DFT results

[optB86b-vdW] trigonal YHfB4 (P-3m1, trigonal), zirconium replacing hafnium, 1-in-9 replacement (remark: doubtful: it includes the strain energy of another functional's geometry): substitutional energy = 0.06 eV
[DFT-PBEsol] famatinite Cu3SbS4, indium replacing copper (site 2 of 2), 1-in-12 replacement: DOS near E_F (about ±0.4 eV) = 0.375 states/eV per atom